Calculated properties

crystal & space group & method & shear modulus μ [GPa] & Young's modulus E [GPa] & Poisson's ratio (μ) & calculated density [g/cm³] & bulk modulus (K) [GPa] & universal anisotropy index A^U & experiment \\
\hline
Li$_{4}$CaB$_{10}$O$_{16}$(OH)$_{4}$ & Pnc2 & r²SCAN & 42.3 & 105 & 0.24 & 2.44 & 65.4 & 1.0 & - \\
CaNiCuZn & R3m & r²SCAN & 29.4 & 76.8 & 0.30 & 5.19 & 61.3 & 2.1 & - \\
Zr8FeRh3 & C222 & r²SCAN & 14.0 & 40.5 & 0.44 & 7.69 & 120 & 1.0 & - \\
K$_{2}$Cr$_{3}$Cl$_{2}$F$_{6}$ & P2$_{1}$/c & r2SCAN+U & 16.8 & 44.2 & 0.31 & 3.03 & 37.7 & 1.8 & - \\
YZrAl4 & F-43m & r²SCAN & 86.2 & 202 & 0.17 & 4.23 & 102 & 0.03 & - \\
Y$_{4}$AgZn & P4/mmm & r²SCAN & 33.3 & 82.9 & 0.25 & 5.47 & 54.4 & 0.22 & - \\
Sc$_{2}$PdAl$_{3}$ & R$\bar{3}$m & r²SCAN & 71.2 & 176 & 0.23 & 4.40 & 110 & 0.03 & - \\
Sc6RuPt5 & Cmmm & r²SCAN & 34.6 & 96.4 & 0.39 & 10.7 & 152 & 2.7 & - \\
Zr2NbCu & P4/mmm & r²SCAN & 23.5 & 66.1 & 0.41 & 7.50 & 116 & 13 & - \\
Ca$_{2}$ZnGa$_{3}$ & Cm & r²SCAN & 42.4 & 102 & 0.20 & 4.73 & 55.8 & 0.23 & - \\
chalcopyrite TlCuS2 & I-42d & r²SCAN & 23.3 & 62.4 & 0.34 & 6.19 & 64.3 & 1.2 & density = 6.32 g/cm³ (chalcopyrite) \\
YNiGeSi & Cmcm & r²SCAN & 61.1 & 157 & 0.28 & 6.15 & 119 & 0.19 & - \\
AuAsTe & P$\bar{1}$ & r2SCAN+rVV10 & 12.9 & 34.4 & 0.34 & 8.67 & 25.1 & 7.1 & - \\
BaCl$_{2}$·2H$_{2}$O & P2$_{1}$/c & r²SCAN & 12.3 & 32.6 & 0.33 & 3.11 & 31.2 & 0.75 & density = 3.097 g/cm³ (listed as specific gravity) \\
1T-platinum(IV) selenide & P$\bar{3}$m1 & r2SCAN+rVV10 & 30.3 & 74.3 & 0.23 & 9.23 & 21.9 & 7.3 & density = 9.53 g/cm³ \\
Ca$_{3}$Ga & P2$_{1}$/m & r²SCAN & 11.8 & 30.2 & 0.28 & 2.26 & 23.0 & 1.3 & - \\
Eu$_{2}$O$_{2}$(SO$_{4}$) (europium oxysulfate) & C2/c & r²SCAN & 47.4 & 125 & 0.32 & 6.41 & 118 & 0.42 & - \\
Nb$_{3}$V$_{3}$N & Fd$\bar{3}$m & r²SCAN & 93.7 & 246 & 0.31 & 7.51 & 221 & 0.01 & - \\
FeRuAl$_{2}$ & P2/m & r²SCAN & 97.7 & 244 & 0.25 & 6.72 & 159 & 0.36 & - \\
Cs$_{2}$PbThS$_{4}$ & P2/m & r2SCAN+rVV10 & 21.8 & 55.5 & 0.27 & 5.46 & 41.0 & 0.75 & - \\
alpha-tungsten silicide & - & r²SCAN & 208 & 482 & 0.16 & 9.90 & 234 & 0.08 & shear modulus = 204 GPa, Young's modulus = 468 GPa, Poisson's ratio = 0.14, density = 9.8 g/cm³, bulk modulus = 222 GPa \\
LaAgAu$_{4}$ & F$\bar{4}$3m & r²SCAN & 20.8 & 59.0 & 0.41 & 14 & 115 & 0.03 & - \\
CuPd4Se8 & F-43m & r²SCAN & 21.5 & 57.6 & 0.34 & 6.59 & 59.7 & 0.51 & - \\
tetragonal erbium disilicide & - & r²SCAN & 33.2 & 89.2 & 0.34 & 6.62 & 94.9 & 1.0 & ErSi2 (P6/mmm): density = 7.31 g/cm³ (X-ray density) \\
YPt6Sn & P4/mmm & r²SCAN & 66.7 & 180 & 0.35 & 17.1 & 202 & 0.48 & - \\
VCoPd$_{6}$ & P4/mmm & r²SCAN & 64.3 & 173 & 0.34 & 10.8 & 183 & 1.3 & - \\
L12 VCo$_{3}$ & - & r²SCAN & 114 & 293 & 0.28 & 8.73 & 223 & 2.1 & - \\
Sc$_{4}$Ru$_{2}$PdZn & R$\bar{3}$m & r²SCAN & 47.9 & 128 & 0.33 & 6.75 & 128 & 0.16 & - \\
IO2 & P21/c & r2SCAN+rVV10 & 21.7 & 52.8 & 0.22 & 5.56 & 30.7 & 0.61 & density = 4.97 g/cm³ \\
ScAgAu$_{2}$Al$_{2}$ & P$\bar{3}$m1 & r²SCAN & 44.5 & 118 & 0.33 & 9.58 & 109 & 0.39 & - \\
K$_{2}$S$_{3}$O$_{6}$ (dipotassium trithionate) & Pnma & r²SCAN & 8.7 & 22.6 & 0.30 & 2.34 & 17.9 & 0.54 & density = 2.304 g/cm³ (orthorhombic) \\
tetragonal CaCoFeSi2 & I-4m2 & r²SCAN & 74.0 & 179 & 0.21 & 4.63 & 101 & 0.21 & - \\